Computed values

crystal & system & theory & remark & result \\
\hline
gas-phase reaction Hf(NHiPr)(NMe2)3 → HfH(NMe2)3 + HN=CMe2 & - & PBE0-D3(BJ) & not checked against measurements; the saddle lies below the separated products & enthalpy of activation at 298 K (one step) 150.4 kJ/mol; molar entropy of activation for one step at 298 K and 1 bar -18 J/(mol K) \\
gas-phase protolysis SiH3N(CH3)2 + CH3OH → SiH2(N(CH3)2)(OCH3) + H2 & - & r2SCAN-D4//ωB97X-D3(BJ) & the same calculation in ωB97M-V missed its lab check on activation energies & enthalpy barrier at 298 K with respect to the free reactants on the singlet potential energy surface 94.6 kJ/mol \\
the gas-phase reaction Y(tBu)3 → YH(tBu)2 + Me2C=CH2 & - & ωB97M(2)//PBE0-D3(BJ) & not checked against measurements; the saddle lies below the separated products & enthalpy of activation at 298 K (one step) 55.9 kJ/mol \\
the gas-phase protolysis MoCl5 + H2O2 → Mo(OOH)Cl4 + HCl & - & ωB97M-V//ωB97X-D3(BJ) & this method missed its lab check on activation energies & enthalpy barrier at 298 K with respect to the free reactants on the doublet potential energy surface 18.5 kJ/mol \\
vapor-phase conversion of InCl₃ and SiH₃ into InCl₂ and SiH₃Cl by an abstraction mechanism & - & PW6B95-D3(BJ)//ωB97X-D3(BJ) & the same calculation in ωB97M-V missed its lab check on activation energies & enthalpy barrier at 298 K with respect to the free reactants on the doublet potential energy surface -39.1 kJ/mol \\
gas-phase reaction Co(acac)3 + HF → CoF(acac)2 + Hacac & acac: acetylacetonato & ωB97M(2)//PBE0-D3(BJ) & not checked against measurements; the saddle lies below the separated products; the products need a change of spin; the barrier from the reactants' complex may be much higher & enthalpy of activation at 298 K (one step, relative to separated reactants) 117.6 kJ/mol \\
gas-phase reaction MoOF4 + SiH3OH → MoO(OSiH3)F3 + HF & second reactant: a molecular model of a lone silanol, in its smallest model; surface modeled: silica & ωB97M-V//ωB97X-D3(BJ) & not checked against measurements & enthalpy barrier at 298 K with respect to the free reactants on the singlet potential energy surface 13.3 kJ/mol \\
silyl-transfer reaction RuCl₂(CO)₃ + Si₂H₆ → Ru(SiH₃)Cl(CO)₃ + SiH₃Cl in the gas phase & - & PW6B95-D3(BJ)//ωB97X-D3(BJ) & not checked against measurements & enthalpy barrier at 298 K with respect to the free reactants on the singlet potential energy surface -27.1 kJ/mol \\
the gas-phase protolysis MoH2Cp2 + HCl → MoH2CpCl + CpH & - & r2SCAN-D4//ωB97X-D3(BJ) & the same calculation in ωB97M-V missed its lab check on activation energies; the saddle lies below the separated products & enthalpy barrier at 298 K with respect to the free reactants on the singlet potential energy surface 95.5 kJ/mol \\
the gas-phase reaction Hf(N(CH3)2)3Cp + cyclo[NHSiH2NHSiH2] → Hf(cyclo[NSiH2NHSiH2])(N(CH3)2)3 + CpH & second reactant: a molecular model of a silazane ring of two Si; surface modeled: silicon nitride & ωB97M-V//ωB97X-D3(BJ) & not checked against measurements; a structure keeps a stray imaginary mode & enthalpy barrier at 298 K with respect to the free reactants on the singlet potential energy surface 102.5 kJ/mol \\
gas-phase abstraction MoH2Cp2 + OH → MoHCp2 + H2O & - & r2SCAN-D4//ωB97X-D3(BJ) & the same calculation in ωB97M-V missed its lab check on activation energies & enthalpy barrier at 298 K with respect to the free reactants on the doublet potential energy surface -36.5 kJ/mol \\
gas-phase reaction SiMe3(iPr) → SiHMe3 + propene & - & ωB97M(2)//PBE0-D3(BJ) & not checked against measurements & enthalpy of activation at 298 K (one step) 381.3 kJ/mol \\